Crystal & Space group & Method & Remark & net magnetic moment μ [μ_B/atom] \\
\hline
Ra2VO3F3 & Cm, No. 8 & DFT (r2SCAN) & - & 0.00 \\
RbMn4AsS3 & I4mm, No. 107 & r2SCAN+rVV10 & - & 0.00 \\
HoTiSi & P4/nmm, No. 129 & DFT (r2SCAN) & 4f moments left out & 0.15 \\
FeCoPt2 & Imm2, No. 44 & r2SCAN+rVV10 & - & 1.46 \\
MnAuF6 & I4/mmm, No. 139 & r2SCAN+U & - & 0.00 \\
double perovskite Sr2LaBiO6 & - & DFT (r2SCAN) & - & 0.00 \\
SrCaPt & Pnma, No. 62 & DFT (r2SCAN) & - & 0.00 \\
arsenopyrite-type rhodium diantimonide & - & DFT (r2SCAN) & - & 0.00 \\
FrLiS & P2_13, No. 198 & DFT (r2SCAN) & - & 0.00 \\
Ba2SnTcO6 & P4/mmm, No. 123 & hybrid DFT (HSE06) & - & 0.00 \\
YbOBr & Pmmn & r2SCAN+D4 & the magnetic order is undecided & 0.33 \\
CsK4Br5 & I4/m, No. 87 & r2SCAN+rVV10 & - & 0.00 \\